Calculated properties

We ran rev-vdW-DF2 on Hf on Te's site in free-standing monolayer 2H-MoTe2 (remark: such values missed their lab check) and found that its (1+/0) donor level above the valence band is -0.05 eV, its (1+/0) donor level below the conduction band is 1.16 eV and its charge-state transition energy E(+1/0) on the absolute vacuum scale is -5.13 eV. When germanium (100) surface, initially bare with p(2×2) buckled dimers, with 3.1 × 10¹⁴ N atoms/cm² adsorbed (1.28 nm² cell) is calculated with r2SCAN+rVV10 (remark: a rebuilt layer, which a real surface needn't reach; this method missed its lab check on level shifts), the modification-induced vacuum level shift, measured against the potential deep inside the slab is -0.06 eV. We ran LAK on r2SCAN geometries on a Ga atom (bonded to 5 O; 2.69 Å from the defect) at interstitial H (charge +1; as a hydroxyl; nearest metals Ga at 2.3 Å, Ga at 2.4 Å, Ga at 2.5 Å, Ga at 2.7 Å and Ga at 3.1 Å) in Ga₂O₃ in the amorphous state (remark: such values missed their lab check; a learned potential made the glass) and found that its NQCC C_Q for Ga-71 is -17.2 MHz. We ran r2SCAN meta-GGA on a substitutional nitrogen impurity (N_O) in amorphous In-Ga-Zn-O of composition In:Ga:Zn = 5:1:6 (at an O site originally bonded to Zn at 1.90 Å, Zn at 1.93 Å, In at 2.09 Å) (remark: a learned potential made the glass; not checked against measurements, and a related check on crystals missed; one site in one model) and found that its reaction energy ΔE for V_O (charge 0) + ½N₂ → filled site (charge -1) with EF at the conduction band minimum (negative if favourable) is 0.93 eV and its reaction energy ΔE for V_O (charge +2) + ½N₂ → filled site (charge -1) with EF at the conduction band minimum (negative if favourable) is 1.61 eV. When a surface O atom (bonded to 3 Hf, and to Mo of the adsorbate; 0.6 Å below the adsorbate-free surface's top heavy atom) beside the adsorbed product of the step MoF6 → MoF5* + F* on bare (1̄11) surface of monoclinic HfO₂ (coverage 0.76 per nm²) is calculated with PBEsol ΔSCF on r2SCAN+rVV10 geometries (remark: its lab check passed, but had no case like this; the product may have lower forms), the O 1s XPS peak position on a binding-energy scale zeroed at the adsorbate-free surface's vacuum level and calibrated with one measured line is 535.92 eV and the O 1s core-level shift with respect to the substrate line is 0.27 eV. When aqueous F⁻ attack on cluster-modeled low-k organosilicate (Si(CH₃)₂(OH)-CH₃) with Si-C bond rupture (3 further explicit waters, etchant at 1 mol/L, direct path with no adduct) is calculated with ωB97M-V/SMD//B3LYP-D4 (remark: this method missed its lab check), the ΔG(separated reactants → reactant complex) at 25 °C is 26.9 kJ/mol, the Gibbs energy of the transition state relative to the separated reactants (Si-F forms, Si-C breaks and H transfer, 25 °C) is 171.4 kJ/mol and the relative Gibbs energy of the post-reaction complex (25 °C, separated reactants as zero) is -59.2 kJ/mol. When Mo replacing Nb in B-Nb₂O₅ is calculated with r2SCAN with HSE06 band edges (remark: less sure for a partly filled d or f shell; the host's gap is unsure), the (1+/0) donor level above the valence band is 3.14 eV and the (1+/0) donor level below the conduction band is 0.92 eV. When the reaction Si-CH3 + HCl → Si-Cl + CH4 of one molecule with one Si-CH3 bond in porous organosilicate glass (SiCOH) with two methyl groups to three Si (modelled as Si27C18O45H54) (at one 1.84 Å bond picked for a low transition state, with the attacked Si bonded to O at 1.61, O at 1.63, O at 1.63 and C at 1.84 Å, and the leaving C to 3 H and 1 Si at angles of 111°, 111° and 112° to the bond, at the transition state) is calculated with r2SCAN+rVV10 (remark: the glass is a bond-switching model), the imaginary frequency ν‡ with the rest of the glass network frozen is 273 cm-1, the distance of the departing carbon atom from the attacked silicon atom is 2.22 angstrom, the internuclear distance r between the attacked silicon and the chlorine of the attacking molecule is 2.75 angstrom, the distance between the attacking molecule's chlorine and the transferring hydrogen is 1.88 angstrom and the separation between the departing carbon and the hydrogen being transferred is 1.21 angstrom. When the band of the O-H stretch of weakly hydrogen-bonded OH bonded to Si (the higher in wavenumber of 2 such; one mode per cell) at the reacting site before the step O-HfCl3* + NH3 → O-HfCl2(NH2)* + HCl (earlier: HfCl4 binds at O-H and loses Cl as HCl) on (101) surface of α-cristobalite SiO₂ with 4.9 Q³ silanols/nm² (1.6 nm² cell) is calculated with r2SCAN+rVV10 (remark: not checked against measurements), the surface-normal component of the infrared intensity per cell is 2.7 km/mol. When V_O near an interface of HfO₂/SiO₂/Si(110) (1.6 Å into the amorphous SiO2 from interface 2, the first interface of SiO2 with HfO2, at a site bonded to 2 Si) is calculated with HISS (remark: one site in one model; shallow levels aren't counted), the stable defect charge state q from VBM to CBM of Si is 0.00 e. We ran HSE06 on r2SCAN+rVV10 geometries on wurtzite ZnO with Mg on 25% of the cation sites, with the dopants filling whole columns along c (stress-free, Zn36Mg12O48 cell, lowest unconstrained path found for polarization reversal in 48 formula units) and found that its calculated energy band gap (at the transition state) is 3.13 eV. When the reaction AlH2(N(CH3)3)* → AlH(N(CH3)3)* + H* on Rh(111) is calculated with rev-vdW-DF2, the Al-H separation at the saddle point for the dissociating bond is 2.45 angstrom, the magnitude of the imaginary frequency at the transition state in the rigid-slab approximation is 395 cm-1 and the net atomic Bader charges summed over the adsorbate in the transition state is 1.51 e. When the reaction SiH2Cl* → SiH2* + Cl* (decomposition of an adsorbed fragment; the group's Cl moves to a surface Si atom that is three or more bonds from its site, and its Si atom bonds to a surface Si atom that is bonded to its site) at two neighbouring rebonded atoms at a step's foot (Si-SiH2Cl and Si-Cl) on rebonded SB step model of otherwise clean Si(001)-(2 × 1) (4.73 nm² cell) is calculated with RPBE//r2SCAN+rVV10 (remark: r2SCAN+rVV10 missed its lab check on barriers; a bare dimer is flat rather than buckled in some state; its electronic state is in doubt; the steps were kept buckled, though a level form with spins is lower in some methods), the forward activation energy is 1.10 eV and the barrier for the reverse reaction is 1.26 eV. We ran r2SCAN-D4//ωB97X-D3(BJ) on the gas-phase dissociative electron attachment e⁻ + GeMe3(CH2tBu) → GeMe2(CH2tBu)⁻ + CH3 (remark: not checked against measurements) and found that its thermochemical threshold at 0 K is 1.85 eV. We ran ωB97M-V//ωB97X-D3(BJ) on the gas-phase dissociative electron attachment e⁻ + HfCp(OMe)2 → Hf(OMe)2 + Cp⁻ (remark: not checked against measurements) and found that its thermochemical threshold at 0 K is 2.30 eV. We ran r2SCAN meta-GGA on an O atom (bonded to 2 In and 2 Ga; 3.45 Å from the defect) at an O vacancy (charge +2; the missing O was bonded to 2 In and 1 Zn; nearest metals In at 2.3 Å, In at 2.6 Å, Zn at 2.8 Å, Ga at 2.9 Å and Ga at 3.4 Å) in amorphous oxide with a metal composition of In:Ga:Zn = 3:2:1 (remark: such values missed their lab check; a learned potential made the glass) and found that its NQCC C_Q for ¹⁷O is -3.04 MHz and its asymmetry parameter of the nuclear quadrupole interaction is 0.40. We ran HSE06 hybrid DFT on Fe replacing Al in α-Al₂O₃ (charge +2, spin 3/2, about C3 symmetry, nucleus: Al with 6 O at 1.82 to 2.03 Å, 2.84 Å from the atom with the most spin, mean of 3 alike) (remark: the isotropic part lacks core polarization) and found that its principal ²⁷Al hyperfine coupling of smallest magnitude is 2.32 MHz, its aluminum-27 A-tensor principal value ranked second by magnitude is 2.33 MHz and its aluminum-27 A-tensor principal value with the largest magnitude is 5.66 MHz. When a Ru atom (bonded to 7 C, and to 3 Ru of the surface) of intact adsorbed tricarbonyl(1,3-cyclohexadiene)ruthenium on Ru(0001), with a quarter layer of O in hcp hollows (2×2) (coverage 0.99 per nm²) is calculated with r2SCAN ΔSCF on r2SCAN+rVV10 geometries (remark: not checked against measurements; less sure for a transition metal in a compound), the core-level Ru 3d5/2 binding-energy shift (relative to Ru bonded to 7 C in gaseous Ru(chd)(CO)3, after adding the adsorbate-free surface's work function) is -1.50 eV, the initial-state part of the Ru 3d5/2 shift (relative to Ru bonded to 7 C in gaseous Ru(chd)(CO)3, after adding the adsorbate-free surface's work function) is 0.91 eV and the final-state (screening) part of the Ru 3d5/2 shift (relative to Ru bonded to 7 C in gaseous Ru(chd)(CO)3, after adding the adsorbate-free surface's work function) is -2.41 eV. We ran binary-encounter-Bethe (BEB) theory on Hartree-Fock orbitals with an ωB97M-V threshold on gaseous RuCl2 (name: ruthenium dichloride) (remark: not checked against measurements; Hartree-Fock's electronic state may differ from DFT's) and found that its electron-impact ionisation rate coefficient for Maxwellian electrons at kT = 2 eV is 2.2e-16 m³/s, its electron-impact ionisation rate coefficient for Maxwellian electrons at kT = 3 eV is 2.1e-15 m³/s, its electron-impact ionisation rate coefficient for Maxwellian electrons at kT = 5 eV is 1.5e-14 m³/s and its electron-impact ionisation rate coefficient for Maxwellian electrons at kT = 10 eV is 7.7e-14 m³/s. When the gas-phase reaction Ni(Me-amd)2 → NiH(Me-amd) + CH3NC(CH3)NCH2 (Me-amd: N,N'-dimethylacetamidinate) is calculated with ωB97M(2)//PBE0-D3(BJ) (remark: not checked against measurements; far from the other functionals; a ground state's spin is unsure), the 298 K enthalpy of reaction is 326.9 kJ/mol. We ran r2SCAN-D4/SMD//B3LYP-D4 on the aqueous cleavage of the Si-N bond of Si(NH2)3-NH2 (a cluster model of silicon nitride) by H2O2 (keeping its O-O bond) (3 further explicit waters, etchant at 1 mol/L, associative path) (remark: this method missed its lab check; ωB97M-V's Si-N barriers are far below those from measured etch rates) and found that its ΔG‡(25 °C, largest rise from reactants or any earlier minimum) is 42.1 kJ/mol and its log10(k_Eyring/s⁻¹) per bond at 25 °C with 1 mol/L etchant is 5.4. We ran HSE06 on r2SCAN+rVV10 geometries on Pca2_1 Hf₀.₅Zr₀.₅O₂:(Al,Ge) with 12.5% Al and 6.25% Ge on the cation sublattice and 3.12% charge-compensating V_O on the O sublattice (stress-free, one quasi-random Hf13Zr13Al4Ge2O62 cell, uniform polarization reversal through the tetragonal structure) (remark: not checked against measurements; the polar phase is strongly distorted; the tetragonal structure is distorted; the reversed state isn't stable) and found that its energy barrier to attain the tetragonal phase is 12.5 meV per formula unit. We ran HISS on a Ga vacancy near the interface of Al2O3 on GaN(0001) (6.1 Å into the GaN from interface 1, the Ga face, (0001), of GaN against Al2O3, at a site bonded to 4 N, Fermi level at the VBM of GaN, against α-Ga) (remark: one site in one model; not converged with the cell's size; a hybrid's energy for a metal is a doubtful reference; not checked against measurements) and found that its E^f (q = -3) is 14.54 eV. We ran r2SCAN meta-GGA on an oxygen–zirconium divacancy in ZrHfO₄ (Pc) (polar orthorhombic phase, Hf and Zr in alternate (001) planes, charge -2, on the O site with 2 Zr at 2.04 to 2.16 Å and 1 Hf at 2.13 Å) and found that its net atomic charge from Bader analysis for one Zr atom 3.1 Å from the center of the defect is 2.62 e, its O Bader charge (mean of 2 atoms, 3.1 Å from defect centre) is -1.31 e, its net atomic charge from Bader analysis for one O atom 3.2 Å from the center of the defect is -1.37 e, its net atomic charge from Bader analysis for one O atom 3.3 Å from the center of the defect is -1.35 e, its Bader charge of one O atom 3.4 Å from the defect center (lower value of the 2 types at that distance) is -1.34 e and its partial charge q from Bader analysis of one O atom 3.4 Å away from the defect center, the higher in signed value of 2 types there is -1.27 e.